DFT results

HSE06@PBE run on HYO2 in Pnma finished: calculated E_gap = 6.59 eV
HSE06 run on CdZn3S3Se in Amm2 finished: calculated E_gap = 2.09 eV
SCAN run on TiMg7 in P-6m2 finished: calculated E_gap = 0.00 eV
LAK run on L10 FeNi in P4/mmm, +1.5% uniaxial strain along [001] finished: calculated E_gap = 0.00 eV
PBEsol run on Au2AsCl in R3m finished: calculated E_gap = 0.00 eV
PBEsol0 run on yttrium oxychloride (YOCl) in Cmme, on the lattice of NdOCl finished: calculated E_gap = 7.28 eV
GW (G0W0 from LDA) run on trigonal selenium finished: calculated E_gap = 1.63 eV [lab value: band gap 1.74 eV (hexagonal, 300 K, direct)]
PBE run on CoPtFe2 in Pmmm, on the lattice of Fe2PtPd finished: calculated E_gap = 0.00 eV
PBEsol run on rutile titania finished: calculated E_gap = 1.86 eV [lab value: band gap 3.0 eV (rutile)]
PBE run on NbW3Se8 in Imm2, at 6 GPa finished: calculated E_gap = 0.00 eV
PBEsol run on Nb3AsP2 in Cm finished: calculated E_gap = 0.00 eV
optB88-vdW run on GeSi4 in R-3m, -1.5% uniaxial strain along [1-100] finished: calculated E_gap = 0.52 eV [lab value: Si0.8Ge0.2 (alloy, amorphous): optical gap 1.62 eV (film, hydrogenated (a-Si1-xGex:H), glow discharge)]